Simulation summary

DFT-PBEsol predicts that P substitution for Ni at the (011) TB in MnP-type NiSi (one solute atom per 0.66 nm²) (remark: not checked against measurements) has a minimum segregation energy over all sites, relative to a substitutional site in bulk NiSi (negative if bound) of -0.42 eV.